Computed values

At the r²SCAN level, hexagonal Ti3Ru2In3 [P-62m, #189] shows a V/N of 17.6 A^3/atom.
At the r²SCAN level, tetragonal Cr4IrCoSi2 [P-4m2, #115] (remark: doubtful) shows a theoretical density of 8.628 g/cm³, a mean NN distance of 2.474 Å, an a of 4.062 Å, a unit-cell parameter c of 6.011 Å and a mean first-shell distance ⟨R⟩ for the Cr site of 2.669 Å.
According to PBEsol, Fe6PtPdNi2 [P4mm] (-3% biaxial strain in the (001) plane) has a DOS within ~0.2 eV of EF of 0.768 states/eV per atom, a spin polarisation near the Fermi level of -51.93 %, a maximum site-projected spin moment of 2.751 μB, an E_strain of 8.097 meV/atom and a mean in-plane stress σ∥ (positive = tensile) of -0.944 GPa.
At the PBEsol level, tetragonal Ce2CuO4 [I4/mmm, #139] shows a ΔHf of -2.77 eV/atom.
At the LDA level, Ni2Se3 [P21/m] shows a DOS within ~0.2 eV of EF of 0.711 states/eV per atom.
According to WC, tetragonal Fe3Pt2Pd5 [P4/mmm, #123] (remark: doubtful) has a DOS within ~0.2 eV of EF of 0.852 states/eV per atom.
At the HISS level, cubic Ir3Ge [Pm-3m, #221] shows a V/N of 14.0 A^3/atom.
At the TASK level, orthorhombic AgAlS2 [Amm2, #38] shows a computed electronic band gap of 1.28 eV. When AgAlS2 (chalcopyrite, I-42d) is measured, the band gap is 3.13 eV.